First-principles data

r²SCAN gives Rh9Si2Sn3Y3 in P-62m a magnetic moment of 0.00 μB/atom.
r²SCAN predicts that H2Ta in Fm-3m has a magnetic moment of 0.00 μB/atom.
GGA-PBE predicts that Sc4Ir7Si6 in Im-3m has a magnetic moment of 0.00 μB/atom.
r²SCAN predicts that MgP4SiSr3 in C2 has a magnetic moment of 0.00 μB/atom.
r2SCAN+rVV10 gives As3BaMg3Rb in P4/nmm a magnetic moment of 0.00 μB/atom.
r2SCAN+rVV10 gives Al4Co2Cs3F21 in C2221 (remark: the magnetic order is undecided) a magnetic moment of 0.13 μB/atom.
r2SCAN+rVV10 predicts that Cs2Na2Te4Zr in C222 has a magnetic moment of 0.00 μB/atom.
r2SCAN+rVV10 gives BaMo2O7 in I4/mmm a magnetic moment of 0.00 μB/atom.
r²SCAN predicts that NiPd2Th3 in Cmcm (remark: the magnetic order is undecided) has a magnetic moment of 0.08 μB/atom.
r2SCAN+rVV10 gives F22O4Te5 in I4/mmm a magnetic moment of 0.00 μB/atom.
r²SCAN gives O8Sr3V2Y in P4mm (remark: the magnetic order is undecided) a magnetic moment of 0.01 μB/atom.
r2SCAN+U+rVV10 predicts that AuCl6FeRb2 in C2/m has a magnetic moment of 0.00 μB/atom.